Calculations on the aqueous cleavage of the Si-O bond of Si(NH2)2(OH)-OSiH3 (a cluster model of silicon oxynitride) by HF with HCl (3 further explicit waters, etchant at 1 mol/L, its parts already together, associative path) with ωB97M-V/SMD//B3LYP-D4 (remark: this method missed its lab check) yield an electronic energy of the reactant complex relative to the isolated reactants of -98.4 kJ/mol, a ΔE_elec of TS1 (Si–F formation, H transfer) vs. separated reactants of -81.0 kJ/mol, an E_el(INT1, adduct) − E_el(separated reactants) of -151.8 kJ/mol, a second-step (H transfer) transition-state electronic energy relative to the reactants at infinite separation of -126.1 kJ/mol, an E_el(INT2, adduct) − E_el(separated reactants) of -129.0 kJ/mol and a ΔE_el for separated reactants → TS3 (3 H transferred) of -125.0 kJ/mol.

Calculations on Ge-H cleavage, GeH2(SiH3)-H cluster for SiGe, HF2⁻ with NH4⁺, aqueous (extra explicit H2O: 3, etchant: 1 mol/L, preassociated, pathway: direct, no adduct) with ωB97M-V/SMD//B3LYP-D4 (remark: this method missed its lab check) yield an electronic energy of the reactant complex relative to the isolated reactants of -21.3 kJ/mol, an electronic energy of the transition state relative to the separated reactants (Ge-F forms, Ge-H breaks and H transfer) of 82.6 kJ/mol and an electronic energy ΔE of the product complex referenced to the free reactants of -14.7 kJ/mol.

Calculations on the Si-Si bond-breaking attack of OH⁻(aq) on the Si(SiH3)3-SiH3 cluster model of silicon (3 additional explicit water molecules, 1 M etchant, associative mechanism) with ωB97M-V/SMD//B3LYP-D4 (remark: this method missed its lab check) yield an electronic energy of the reactant complex relative to the isolated reactants of -21.0 kJ/mol, an electronic energy of the Si–O bond-forming first transition state with respect to the separated reactants of -18.4 kJ/mol, an E_el(INT1, adduct) − E_el(separated reactants) of -28.2 kJ/mol, an electronic energy of the second intermediate (bond cleaved, new group on the central atom) relative to the separated reactants of -29.2 kJ/mol, a TS3 electronic energy (H transfer, vs. free reactants) of 6.3 kJ/mol and an electronic energy ΔE of the product complex referenced to the free reactants of -100.5 kJ/mol.

With ωB97M-V/SMD//B3LYP-D4, we obtain for the aqueous cleavage of the Al-N bond of Al(OH)F(H2O)-NHAl(OH)2(H2O) (a cluster model of AlN) by OH⁻ (3 further explicit waters, etchant at 1 mol/L, hydrolysis) (remark: this method missed its lab check; includes the metal's uptake of water; the metal may hold too few waters; forms with a further bridge, which can be much lower, were left out) an electronic energy of the reactant complex relative to the isolated reactants of -148.1 kJ/mol, an E_el(TS) − ΣE_el(isolated reactants) for Al–N cleavage of -94.8 kJ/mol and an electronic energy ΔE of the product complex referenced to the free reactants of -191.0 kJ/mol.

With ωB97M-V/SMD//B3LYP-D4, we obtain for hydrolytic cleavage of the silicon–carbon bond of the low-k organosilicate model compound Si(OH)3-CH3 by H3O⁺ in aqueous acid (6 additional explicit water molecules, 1 M etchant, dissociative pathway) (remark: this method missed its lab check; probably too high, as the hydronium must stay beside the bond) an electronic energy of the reactant complex relative to the isolated reactants of -48.8 kJ/mol, an electronic energy of the first transition state relative to the separated reactants (Si-C breaks and H transfer) of 116.8 kJ/mol, an electronic energy of the first intermediate relative to the separated reactants (with the bond broken and nothing in its place) of 93.9 kJ/mol, a second-step (H transfer) transition-state electronic energy relative to the reactants at infinite separation of 98.1 kJ/mol, an electronic energy of the second intermediate relative to the separated reactants (with the bond broken and nothing in its place) of 83.2 kJ/mol and an electronic energy ΔE of the product complex referenced to the free reactants of -122.1 kJ/mol.

With ωB97M-V/SMD//B3LYP-D4, we obtain for H3PO4-mediated Ga–As bond scission in the GaAs model cluster Ga(OH)2(H2O)-AsH2 in water (6 additional explicit water molecules, 1 M etchant, pathway in which the metal first binds the incoming group) (remark: this method missed its lab check; includes the metal's uptake of water; the metal may hold too few waters) an electronic energy of the reactant complex relative to the isolated reactants of -100.7 kJ/mol, an electronic energy of the Ga–O bond-forming first transition state with respect to the separated reactants of -70.1 kJ/mol, an electronic energy of the first intermediate (bond intact, new non-water ligand on the metal) relative to the separated reactants of -117.3 kJ/mol, a second-step (H transfer) transition-state electronic energy relative to the reactants at infinite separation of -28.8 kJ/mol, an electronic energy ΔE of intermediate 2 measured from the isolated reactants, with the bond retained and a new non-aqua ligand on the metal of -87.5 kJ/mol and an electronic energy ΔE of the product complex referenced to the free reactants of -105.3 kJ/mol.

With ωB97M-V/SMD//B3LYP-D4, we obtain for the aqueous oxidation of the Si-As bond of SiF3-AsH2 (a cluster model of arsenic-doped silicon) by HO2⁻ (reactants plus 3 explicit H2O, etchant conc. 1 M, multistep oxidative route) (remark: this method missed its lab check) an electronic energy of the reactant complex relative to the isolated reactants of -22.3 kJ/mol, a relative electronic energy of the adduct intermediate (separated reactants set to zero) of -116.0 kJ/mol, a second-TS electronic energy referenced to the separated reactants, As-O forms, Si-As breaks, O-O breaks and H transfer of -60.6 kJ/mol and an electronic energy ΔE of the product complex referenced to the free reactants of -523.9 kJ/mol.

Calculations on the aqueous cleavage of the W-O bond of WO2(OH)-OWO2OH (a cluster model of WO3) by acid hydrolysis with H3O⁺ (no further explicit waters, etchant at 1 mol/L, hydrolysis) with ωB97M-V/SMD//B3LYP-D4 (remark: this method missed its lab check; includes the metal's uptake of water; the metal may hold too few waters; with so few waters the separated reactants lie too high, so the etchant seems too reactive; forms with a further bridge, which can be much lower, were left out) yield an electronic energy of the reactant complex relative to the isolated reactants of -50.7 kJ/mol, an E_el(TS) − ΣE_el(isolated reactants) for W–O cleavage of -16.8 kJ/mol and an electronic energy ΔE of the product complex referenced to the free reactants of -17.4 kJ/mol.